When a ZrY$_{3}$N$_{4}$(010) slab (Cmmm) (outermost layer YZrN$_{2}$, subsurface N) is calculated with r²SCAN, the work function is 1.97 eV.
When interstitial copper in Cu$_{2}$Sr$_{4}$O$_{7}$ (P2$_{1}$/c) is calculated with r2SCAN with HSE06 band edges (remark: further charges may be stable), the emission width at 300 K (electron capture at charge +3) is 0.43 eV.